DFT results

B-type Y2O3 (+4.5% biaxial strain in the (010) plane) was studied in DFT-HSE06, where its calculated energy gap equals 5.36 eV. When unstrained Y2O3 (Ia-3) is measured, the band gap is 5.6 eV (approximate value).

rhombohedral CoLa2CaO6 (R-3, no. 148) was studied in vdW-DF-cx, where its density of states N(E) averaged over approximately EF ± 0.2 eV equals 0.602 states/eV per atom, its spin polarization ratio near the Fermi energy equals -99.92 % and its largest single-site spin moment (m_max) equals 0.756 μ_B.

Within DFT-r2SCAN, Pd4AuNiSn4 (Pm) is found to have a theoretical density of 10.28 g/cm³, a mean nearest-neighbour distance of 2.648 Å, a length of lattice vector a of 5.475 Å, a unit-cell edge length b of 4.344 Å, a cell length c of 7.871 Å and a conventional-cell β of 93.64 °.

MnGa2Se4 (I-4) (-0.5% uniaxial strain along [001]) was studied in DFT-PBEsol, where its strong-absorption edge at α = 10 × 10⁴ cm⁻¹ equals 2.241 eV, its R(589 nm) equals 32.74 %, its n(589 nm) equals 3.658, its extinction coefficient at 589 nm equals 0.240, its n(193 nm) equals 1.867 and its extinction coefficient at 193 nm equals 1.998.